First-principles data

r²SCAN+rVV10 run on MoCl5 on the (0001) surface of θ-TaN with a full NH layer in the positions of the next N, molecularly adsorbed at 1.12 per nm² (remark: the program warned about an electronic state; an idealized termination) finished: length of the shortest N-H···Cl H-bond, measured from the surface H atom to the acceptor = 2.44 angstrom, largest Δd(Mo-Cl) on adsorption = 0.093 angstrom
r²SCAN+rVV10 run on acetic acid adsorbed on β-Si3N4(0001) with 6.0 Cl and 6.0 NH per nm², coverage 0.67 per nm², intact finished: shortest hydrogen bond donated by the adsorbate's O-H group, H···Cl distance = 2.51 angstrom, largest Δd(C-H) on adsorption = -0.006 angstrom, largest Δd(C-O) on adsorption = -0.006 angstrom, largest Δd(O-H) on adsorption = 0.003 angstrom
r²SCAN+rVV10 run on HBr adsorbed on GaN(10-10) whose surface Ga and N atoms each bind a single F and a single H, respectively, molecularly adsorbed at 1.01 per nm² finished: length of the shortest N-H···Br H-bond, measured from the surface H atom to the acceptor = 2.71 angstrom, largest Δd(Br-H) on adsorption = 0.012 angstrom